Computed values

Task: estimate the HSE06 result for Y₆ZrS₈ in No. 225.
Answer: computed electronic band gap 0.00 eV

Q: What does r2SCAN give for SrIr₂As₂ in No. 139?
A: The DOS(E_F) is 0.41 per eV per atom.

Task: estimate the r2SCAN result for Ca₂BiInO₆ in No. 14.
Answer: elastic constant C11 217 GPa, elastic constant C12 104 GPa, elastic constant C13 87.3 GPa, elastic constant C22 262 GPa, elastic constant C23 91.9 GPa and elastic constant C33 217 GPa

Task: estimate the r²SCAN+rVV10 shifted to the HSE06 gap result for CsLaSiS₄ in No. 11.
Answer: optical absorption edge at 1 μm⁻¹ (direct transitions only) 3.83 eV, computed absorption onset energy minus bandgap 0.08 eV, optical absorption edge at 10 μm⁻¹ (direct transitions only) 4.40 eV, coefficient of direct absorption for 589 nm light 0.00 per μm and ideal solar conversion efficiency of a 0.5 micron thick PV cell without phonon-assisted absorption 0.2 %